[HSE06+D3(BJ)] TaVS4 (C2/m): formation energy = -1.23 eV atom⁻¹
[optB88-vdW] Pb2Bi2S3Po2 (P-3m1): formation energy = -0.48 eV atom⁻¹
[r²SCAN] Sr2CdAsSb (Cmc21, No. 36) (remark: doubtful: it includes the strain energy of another functional's geometry): formation energy = -1.09 eV atom⁻¹
[SevenNet-0 (machine-learned potential)] CdCuO2 (I-42d, No. 122): formation energy = -0.71 eV atom⁻¹